{"compound": "Si at the Σ9 (221)[1-10] symmetric tilt grain boundary in bcc Mo", "system": "one solute atom per 0.89 nm²", "method": "r2SCAN", "remark": "not checked against measurements", "free-surface segregation energy from a substitutional site in bulk Mo (negative if bound) (solute at its most stable site on either fracture surface) [eV]": -1.45}